cubic Cu in Fm$\bar{3}$m, substitutional Mg-F pair (both on Cu sites), 108-site supercell, 4.04 Å apart, on lattice sites 3.57 Å apart, sharing no host neighbours by DFT-r2SCAN (remark: this method missed its lab check on indium's pairs in Cu and Ag) => binding energy (positive for attraction) -0.055 eV